First-principles data

ωB97X-D3(BJ) gives the reactant complex of the gas-phase ligand exchange WH2Cl3 + BH3 → WH3Cl2 + BH2Cl (doublet) a length of the additional W-B bond between the two reactants of 2.11 Å, a Mayer bond order for the additional inter-reactant W-B bond of 0.61, a length of the additional W-H bond between the two reactants of 1.93 Å, a Mayer bond order for the additional inter-reactant W-H bond of 0.31, a length of the additional H-B bond between the two reactants of 1.28 Å and a Mayer bond order for the additional inter-reactant H-B bond of 0.64.

ωB97X-V gives the reactant complex of the gas-phase ligand exchange WH3(O)F + BH3 → WH4(O) + BH2F (singlet) a length of the additional W-B bond between the two reactants of 2.22 Å, a Mayer bond order for the additional inter-reactant W-B bond of 0.55, a length of the additional W-H bond between the two reactants of 2.17 Å, a Mayer bond order for the additional inter-reactant W-H bond of 0.16, a length of the additional H-B bond between the two reactants of 1.31 Å and a Mayer bond order for the additional inter-reactant H-B bond of 0.54.